Cu2HgSiTe2S2 [Fmm2]; PBEsol; Cu2HgSiTe4–Cu2HgSiS4 mixing energy (I-42m endmembers as reference): 47.27 meV atom⁻¹